Simulation summary

Within HSEsol, a Zr$_2$AlC(11-20) slab in #166 (thickness t = 4.9 Å) is found to have a WF of 3.52 eV.
Within r²SCAN+rVV10, a V$_5$Cr(100) slab in #65 (thickness t = 4.1 Å) is found to have a WF of 4.63 eV.
Within rVV10, a sheet of AgSb2F12 in P-1 (2 layers) is found to have a WF of 9.71 eV.
a Ru$_2$NiCu$_5$(11-20) slab in #156 (thickness t = 5.1 Å) was studied in r2SCAN, where its WF equals 4.43 eV.